Calculated properties

With MACE-MPA-0 (machine-learned potential), we obtain for YScAl2N4 [Cmmm] an energy of formation of -1.22 eV/atom.

With DFT (LDA), we obtain for silicon replacing aluminum (site 2 of 2) in ScGaAl$_{2}$N$_{4}$ [Pm] (site fraction 1/8) a net spin moment of the cell of 0.926 μB and a largest spin moment on one atom of 0.337 μB.

Calculations on the (11-20) surface of AgAl [R-3m] (4.4 Å film) with DFT-PBEsol yield a mean distance to the nearest neighbour of 2.764 Å, a distance between the film's outermost nuclei of 2.904 Å and a shortest distance between two atoms of 2.762 Å.

With PET-OMat-S (machine-learned potential), we obtain for a (100)-oriented NiPdGe$_{2}$ surface [Pmn2$_{1}$] (7.1 Å thick layer) a surface energy of 1.10 J/m2.

Calculations on ZrAsBr [P3m1] with PBE+D3(BJ) yield a volume of 25.3 Å³/atom.

With DFT-PBE, we obtain for a (001)-oriented cesium triiodide surface [Pnma] (10.5 Å thick layer) a surface energy of 0.06 J/m2.

With DFT-PBEsol, we obtain for a neutral gold-on-indium antisite in AuIn$_{2}$Sb$_{2}$ [P$\bar{1}$] (30-atom simulation cell) a density of states within about 0.4 eV of the Fermi level of 0.391 states/eV per atom.

Calculations on SnGe$_{2}$Si$_{5}$ [Amm2] with DFT (r2SCAN) yield a transverse speed of sound in a polycrystal of 3.902 km/s and an elastic Debye temperature of 455.8 K.

With optB88-vdW, we obtain for the (100) surface of β-SrSi2 [I41/amd] (4.4 Å film) a surface energy of 0.95 J/m2.

With LAK, we obtain for the (110) surface of Na2PS3 [C2/m] (11.1 Å film) (remark: doubtful: it includes the strain energy of another functional's geometry) a surface energy of 0.24 J/m2.

With LAK, we obtain for a neutral sulfur vacancy in SnSeS [Imma] (24-atom supercell, elemental reference states) (remark: doubtful: it includes the strain energy of another functional's geometry) a defect formation energy of 1.74 eV.

Calculations on S substituting for N (site 2 of 4) in α-Si3N4 [P31c] (1 in 16) with DFT-PBE (remark: doubtful: the moment doesn't fit the electron count, so bands are partly filled on this k-mesh) yield a net spin moment of the cell of 0.893 μB and a largest spin moment on one atom of 0.050 μB.